First-principles data

## Sn6InGe23C6 (Cm)
GGA-PBEsol results
DOS within ~0.4 eV of E_F: 0.147 states/eV per atom

## Ti2NbRu6Al3 (C2/m), V_Ru^0 center (next to 4 Al, 1 Nb and 3 Ti), 24 atoms/cell
r2SCAN+D3(BJ)-ATM+SOC results
DOS within ~0.4 eV of E_F: 0.588 states/eV per atom

## IrPt2Ni3Al6 (P4mm)
TM results
DOS within ~0.4 eV of E_F: 0.398 states/eV per atom

## γ-MoC (P-6m2)
AM05 results
DOS within ~0.4 eV of E_F: 0.236 states/eV per atom

## α-TiCr2, Sb_Ti center, 1 out of 8
mBEEF results
DOS within ~0.4 eV of E_F: 0.630 states/eV per atom

## Ti3Nb2Cr2 (C2/m)
r²SCAN results
DOS within ~0.4 eV of E_F: 1.244 states/eV per atom

## Ca2Zn7In (P-4m2)
rMGGAC results
DOS within ~0.4 eV of E_F: 0.404 states/eV per atom

## Mn4CoTe6 (R-3)
HSE06 results
DOS within ~0.4 eV of E_F: 0.309 states/eV per atom
near-E_F spin polarization: 94.95 %
largest single-site spin moment (m_max): 4.551 μB

## Y6SiS5 (C2/m), Bi_Y center (site 1 of 2), 1 out of 18
r²SCAN results
DOS within ~0.4 eV of E_F: 0.328 states/eV per atom

## FeIr5 (P4/mmm), Mn_Fe center, 1 out of 8
r²SCAN results
DOS within ~0.4 eV of E_F: 0.825 states/eV per atom
near-E_F spin polarization: -0.48 %
net spin magnetic moment per cell: 0.477 μB
largest single-site spin moment (m_max): 3.400 μB

## LuCuIn (P31m)
r2SCAN+rVV10 results
DOS within ~0.4 eV of E_F: 0.362 states/eV per atom

## Nb2WSi3C6 (P3m1)
HSEsol results
DOS within ~0.4 eV of E_F: 0.210 states/eV per atom

## MgSc2Ge2 (P4/mbm), V_Mg^0 center, 30 atoms/cell
HSE06 results
DOS within ~0.4 eV of E_F: 0.331 states/eV per atom

## Zr3NbS8 (R-3m)
HISS results
DOS within ~0.4 eV of E_F: 0.305 states/eV per atom

## La2Zn5Sn (P2_1/m), Zn_Sn^0 center, 32 atoms/cell
GGA-PBEsol results
DOS within ~0.4 eV of E_F: 0.556 states/eV per atom

## Ba2ZrRhO6 (Fm-3m), Hf substituting for Zr, 1 in 4
GGA-PBEsol results
DOS within ~0.4 eV of E_F: 0.451 states/eV per atom
near-E_F spin polarization: -24.56 %
net spin magnetic moment per cell: 3.468 μB
largest single-site spin moment (m_max): 0.411 μB

## Sn3Ge7C2 (Cm), Si substituting for Sn (site 1 of 3), 1 in 9
GGA-PBEsol results
DOS within ~0.4 eV of E_F: 0.178 states/eV per atom

## ordered ScTe0.5Se0.5 (R3m), I_Te center, 14.3% I-doped
HSE06 results
DOS within ~0.4 eV of E_F: 0.444 states/eV per atom

## TaS2 (R-3m), Te_S center (site 2 of 2), 1 out of 16
SCAN+rVV10 results
DOS within ~0.4 eV of E_F: 0.444 states/eV per atom

## SrRh2Ga2 (Cmme)
r2SCAN+D3(BJ)-ATM results
DOS within ~0.4 eV of E_F: 0.384 states/eV per atom

## Mg3Pt12Ag (P4/mmm), N_i^0 center, 32 atoms/cell
HISS results
DOS within ~0.4 eV of E_F: 0.540 states/eV per atom

## YRhBC (P4/nmm), Rh_i^0 center, 32 atoms/cell
r2SCAN+rVV10 results
DOS within ~0.4 eV of E_F: 0.407 states/eV per atom

## Pd2ZnIn (P4/mmm)
GGA-PBEsol results
DOS within ~0.4 eV of E_F: 0.382 states/eV per atom

## NbBSe (R-3m)
LAK results
remark: doubtful
DOS within ~0.4 eV of E_F: 0.172 states/eV per atom